compound & symmetry & functional & wavenumber of the lowest-lying optical phonon at the Brillouin zone centre (negative if imaginary) [cm-1] \\
\hline
LiTi$_{2}$ & P6$_{3}$/mmc & PBEsol & 40.27 \\